ordered CuSe0.25S0.75 (No. 99) by r2SCAN+rVV10 => density 5.11 g/cm³, energy above competing phases 151 meV/atom, cohesive energy 3.67 eV/atom, states at Fermi level 0.77 per eV per atom
Ca3CdO4 (P4/mmm) by r2SCAN+rVV10 => density 4.59 g/cm³, energy above competing phases 2 meV/atom, cohesive energy 5.22 eV/atom
KCu3WS4 (No. 3) by DFT (r2SCAN) => density 4.42 g/cm³, energy above competing phases 215 meV/atom, cohesive energy 4.08 eV/atom
NiZnSi (Pnma) by DFT (r2SCAN) => density 6.37 g/cm³, energy above competing phases 61 meV/atom, cohesive energy 3.88 eV/atom, states at Fermi level 0.38 per eV per atom
PbGaF7 (No. 4) by DFT (r2SCAN) => density 6.00 g/cm³, energy above competing phases 37 meV/atom, cohesive energy 3.71 eV/atom
Mg9In14GeS32 (No. 160) by DFT (r2SCAN) => density 3.90 g/cm³, energy above competing phases 30 meV/atom, cohesive energy 3.66 eV/atom
Y3InS6 (No. 206) by DFT (r2SCAN) => density 3.81 g/cm³, energy above competing phases 38 meV/atom, cohesive energy 5.21 eV/atom
YCu31O48 (No. 146) by r2SCAN+U => density 6.07 g/cm³, energy above competing phases 222 meV/atom
Zn2In2Te5 (No. 5) by r2SCAN+rVV10 => density 5.70 g/cm³, energy above competing phases 14 meV/atom, cohesive energy 2.83 eV/atom
CsAuSn15Te15 (No. 1) by DFT (r2SCAN) => density 6.26 g/cm³, energy above competing phases 44 meV/atom, cohesive energy 2.99 eV/atom
Ba2Zr10Sb2N5 (I-4m2) by DFT (r2SCAN) => density 6.42 g/cm³, energy above competing phases 69 meV/atom, cohesive energy 6.05 eV/atom, states at Fermi level 0.45 per eV per atom
Ti3NbC4 (No. 221) by DFT (r2SCAN) => density 5.66 g/cm³, energy above competing phases 2 meV/atom, cohesive energy 7.29 eV/atom, states at Fermi level 0.23 per eV per atom